Simulation summary

InGaZnO4 (amorphous, low density, 5.24 g/cm³), Zn atom (bonded to 4 O at 1.94 to 2.06 Å) (the higher in coupling of 2 such), quenched sample no. 4, free of defects by LAK on r2SCAN geometries (remark: such values missed their lab check; a learned potential made the glass) => QCC C_Q for Zn-67 23.3 MHz